First-principles data

formula & symmetry & case & theory & remark & result \\
\hline
otherwise H-covered Si(110) & - & band of the Si-H stretch of SiH bonded to three Si (3 modes per cell) at the reacting site before the step SiHCl3(g) → SiHCl2* + Cl* (at two bonded surface atoms (bare Si and bare Si)), 1.3 nm² cell & DFT-PBEsol & - & mean harmonic wavenumber weighted by IR intensity 2084 cm^-1 \\
alpha-cristobalite SiO2 (101) surface carrying 4.9 × 10¹⁴ single silanols/cm² & - & band of the O-H stretch of hydrogen-bonded OH bonded to Si (one mode per cell) at the reacting site after the step O-HfCl3* + N2H4 → O-HfCl2(NHNH2)* + HCl (earlier: HfCl4 binds at O-H and loses Cl as HCl), 1.6 nm² cell & rev-vdW-DF2 & such values missed their lab check in r2SCAN+rVV10; the product may have lower forms & band position (harmonic approximation) 3137 cm^-1 \\
otherwise H-terminated Ge(110) & - & band of the antisymmetric Si-H stretch of SiH3 bonded to Ge (one mode per cell) at the reacting site before the step SiH3* → SiH* + H2(g) (at two bonded surface atoms (Ge-SiH3 and Ge-H)), 1.4 nm² cell & r2SCAN+rVV10 & - & band position (harmonic approximation) 2208 cm^-1; band position with Morse anharmonic correction 2130 cm^-1; harmonic frequency with H replaced by D 1595 cm^-1 \\
HfZrO4 & Pc, #7 & Si_Hf, polar orthorhombic phase, Hf and Zr in alternate (001) planes, charge 0, C1 symmetry, local vibrational mode: the 3rd highest of 3, mostly of atoms other than the defect's Si & PBEsol at r2SCAN's lattice & its lab check passed, but had no case like this; the structure may be metastable in r2SCAN & harmonic wavenumber ν̃ 818 cm^-1 \\